Formula & Symmetry & Method & Lowest optical phonon at the zone centre (negative if imaginary) [cm⁻¹] \\
\hline
Bi$_2$Ni$_2$ZrMg & I$\bar{4}$2d & PBEsol & 74.48 \\
InPt$_8$ & I4/mmm & PBEsol & 95.62 \\
MnRhP & Pnma & PET-OMat-S (machine-learned potential) & 87.41 \\
Al$_2$CuPt$_3$ & P4/mmm & MACE-MPA-0 (machine-learned potential) & 40.62 \\
Co$_2$RhSc$_3$ & P4/mmm & MACE-MPA-0 (machine-learned potential) & 93.66 \\
Sn$_4$ZrS$_2$Se$_8$ & Cm & SevenNet-0+D3(BJ) (machine-learned potential) & 32.13 \\
BiInS3 & Pnma & PBEsol & 18.58 \\
SnPb$_2$SSe$_2$ & Imm2 & PET-OMAD-S (machine-learned potential) & 24.13 \\
Ni$_2$PdSi$_4$ & R$\bar{3}$m & SevenNet-l3i5 (machine-learned potential) & 48.48 \\
Mo$_6$Ta$_2$Ti & P$\bar{3}$1m & PET-MAD-S 1.6 (machine-learned potential) & 100.1 \\
Ir5Al6 & Immm & PBEsol & 102.2 \\
W$_4$Ti$_3$ & Fmm2 & PBEsol & 16.00 \\